First-principles data

When sodium-doped SnO with a dopant concentration of 10^18.85 cm⁻³, annealed at 275 °C after growth at 450 °C, an anion share of 1 and a hydrogen partial pressure of 10^−2.5 bar is calculated with our DFT code (r2SCAN) (remark: hydrogen from H2 or its compound with the anion, whichever gives it the lower chemical potential; an upper limit), the log10 of the compensating charge concentration in cm⁻³ is 12.
We ran VASP (PBEsol) on zinc-doped GaSb with a dopant concentration of 10^18.7 cm⁻³, annealed at 400 °C after growth at 400 °C, an anion share of 0.6 and a hydrogen partial pressure of 10^−1 bar (remark: an upper limit) and found that its log10 of the compensating charge concentration in cm⁻³ is 12.
When WSe2, doped with 10^19.7 cm⁻³ As, grown at 1100 °C with anion share 0.15 and 10^−3.5 bar of hydrogen, annealed at 425 °C is calculated with HSE06 defect energies with mass action (remark: an upper limit), the log10 of the compensating charge concentration in cm⁻³ is 12.
When 400 °C-annealed InAs with a GaAs content of 47% and beryllium doping of 10^16.1 cm⁻³ (growth conditions: 500 °C, anion share 0.2, 10^−1 bar hydrogen) is calculated with VASP (PBEsol with hybrid band edges) (remark: an upper limit), the log10 of the compensating charge concentration in cm⁻³ is 12.
We ran HSE06 defect energies with mass action on WSe2, doped with 10^20.6 cm⁻³ Ta, grown at 950 °C with anion share 0.6 (remark: an upper limit) and found that its log10 of the compensating charge concentration in cm⁻³ is 12.
We ran VASP (PBEsol) on WS$_2$ grown at 900 °C (anion share 0) with Nb at a doping level of 10^17 cm⁻³ (remark: an upper limit) and found that its log10 of the compensating charge concentration in cm⁻³ is 12.
When MoS$_2$ grown at 1100 °C (anion share 0.8) with Nb at a doping level of 10^20.55 cm⁻³ is calculated with our DFT code (r2SCAN) (remark: an upper limit), the log10 of the compensating charge concentration in cm⁻³ is 12.
When Al-doped 4H-SiC (10^17.5 cm⁻³) grown at 1500 °C with an anion share of 1 is calculated with HSE06 defect energies in mass action (remark: an upper limit), the log10 of the compensating charge concentration in cm⁻³ is 12.
When C-doped WS$_2$ (10^17 cm⁻³) grown at 900 °C with an anion share of 1 is calculated with VASP (PBEsol) (remark: an upper limit), the log10 of the compensating charge concentration in cm⁻³ is 12.
We ran VASP (PBEsol) on Ga-doped Si (10^18.4 cm⁻³) grown at 850 °C (remark: an upper limit) and found that its log10 of the compensating charge concentration in cm⁻³ is 12.
When GaP grown at 800 °C (anion share 0.5) with Mg at a doping level of 10^16.9 cm⁻³ is calculated with our DFT code (r2SCAN) (remark: an upper limit), the log10 of the compensating charge concentration in cm⁻³ is 12.
When Be-doped diamond (C) with N_Be = 10^18.5 cm⁻³ and T$_{growth}$ = 1600 °C is calculated with our DFT code (r2SCAN) (remark: an upper limit), the log10 of the compensating charge concentration in cm⁻³ is 12.
We ran VASP (PBEsol with hybrid band edges) on WS2 with 30% MoS2, doped with 10^20.7 cm⁻³ Nb, grown at 1000 °C with anion share 0.9 (remark: an upper limit) and found that its log10 of the compensating charge concentration in cm⁻³ is 12.
When SnS grown at 360 °C (anion share 1) with Tl at a doping level of 10^17.7 cm⁻³ is calculated with HSE (33% exact exchange) defect energies in mass action (remark: an upper limit), the log10 of the compensating charge concentration in cm⁻³ is 12.
We ran HSE06 defect energies with PBEsol corrections on Cu$_2$O grown at 600 °C (anion share 0.4) with Na at a doping level of 10^18 cm⁻³ (remark: an upper limit) and found that its log10 of the compensating charge concentration in cm⁻³ is 12.
We ran VASP (PBEsol) on ZnTe, doped with 10^17.5 cm⁻³ Sb, grown at 320 °C with anion share 0 (remark: an upper limit) and found that its log10 of the compensating charge concentration in cm⁻³ is 12.
When 350 °C-annealed GaSb with an AlSb content of 40% and beryllium doping of 10^18.2 cm⁻³ (growth conditions: 400 °C, anion share 0.6, 10^−3 bar hydrogen) is calculated with HSE (33% exact exchange) defect energies in mass action (remark: an upper limit), the log10 of the compensating charge concentration in cm⁻³ is 12.
When 675 °C-annealed MoS$_2$ with a WS$_2$ content of 5% and tantalum doping of 10^20.6 cm⁻³ (growth conditions: 800 °C, anion share 0.85, 10^−4 bar hydrogen) is calculated with VASP (PBEsol with hybrid band edges) (remark: hydrogen from H2 or its compound with the anion, whichever gives it the lower chemical potential; an upper limit), the log10 of the compensating charge concentration in cm⁻³ is 12.
We ran VASP (PBEsol) on Ga-doped Ge (10^20.15 cm⁻³) grown at 900 °C (remark: an upper limit) and found that its log10 of the compensating charge concentration in cm⁻³ is 12.
We ran VASP (PBEsol with hybrid band edges) on 10^15.4 cm⁻³ B-doped Si–5 at.% Ge grown at a temperature of 700 °C (remark: an upper limit) and found that its log10 of the compensating charge concentration in cm⁻³ is 12.
When B-doped Si (10^20.25 cm⁻³) grown at 900 °C is calculated with VASP (PBEsol) (remark: an upper limit), the log10 of the compensating charge concentration in cm⁻³ is 12.
When Ga-doped 4H-SiC (10^17 cm⁻³) grown at 1425 °C with an anion share of 0.8 is calculated with our DFT code (r2SCAN) (remark: an upper limit), the log10 of the compensating charge concentration in cm⁻³ is 12.
When GaSb grown at 400 °C (anion share 0.7) with Cd at a doping level of 10^18.92 cm⁻³ is calculated with HSE (33% exact exchange) defect energies in mass action (remark: an upper limit), the log10 of the compensating charge concentration in cm⁻³ is 12.
We ran our DFT code (r2SCAN) on Ge with 50% Si, doped with 10^19.5 cm⁻³ Ga, grown at 820 °C (remark: an upper limit) and found that its log10 of the compensating charge concentration in cm⁻³ is 12.